DFT results

Task: estimate the r2SCAN+rVV10 result for a regular Hf–O bond near the HfO$_2$/GaN(0001) interface (1.4 Å into the amorphous HfO2 from interface 1, the Ga face, (0001), of GaN against HfO2, total charge 0, reaction: among the atoms of Hf-O + H2, a step that breaks H-H and forms O-H, Hf-H and Hf-H) (remark: one path at one site in one model; a more direct path may be much lower; not checked against measurements).
Answer: energy of the transition state relative to the neutral site alone and H2 in the gas 2.00 eV